{"formula": "As8Cd8RhSb8Sn7", "sg": "P1, #1", "xc": "r²SCAN+rVV10", "modulus of elasticity in shear [GPa]": 18, "elastic modulus (E) [GPa]": 49}
{"formula": "K2Dy4Cu4Se9", "sg": "C2/m", "xc": "hybrid DFT (HSE06)", "remark": "4f levels left out", "computed bandgap [eV]": 1.6}
{"formula": "scandium bismuth oxide Sc2BiO", "sg": "P4/nmm, #129", "xc": "r²SCAN+rVV10", "E_form [eV/atom]": -2.0}
{"formula": "scandium molybdenum oxide ScMo2O6", "sg": "P4_2/mnm, #136", "case": "(1 0 1) face", "xc": "DFT (r2SCAN)", "surface energy [J/m2]": 1.2}
{"formula": "bismuth gallium tantalum sulfide Bi7Ga16TaS32", "sg": "I4, #79", "xc": "r²SCANh", "atomic volume [Å³/atom]": 25}
{"formula": "trirutile CrO6Ta2", "sg": "P4_2/mnm, #136", "case": "(1 1 0) face", "xc": "HSE06, as a correction to r²SCAN+rVV10", "remark": "the crystal distorts in a learned potential", "ionization energy (HSE06) [eV]": 5.07, "E_vac − E_CBM (HSE06, most stable face) [eV]": 4.05}
{"formula": "titanium tantalum selenide Ti2TaSe4", "sg": "C2/m, #12", "xc": "DFT (r2SCAN)", "atomic volume [Å³/atom]": 20}
{"formula": "thallium holmium selenide Tl3HoSe3", "sg": "P2_1/m, #11", "xc": "hybrid DFT (HSE06)", "remark": "4f levels left out", "computed lowest direct bandgap [eV]": 2.04, "computed band gap including spin-orbit coupling [eV]": 1.12}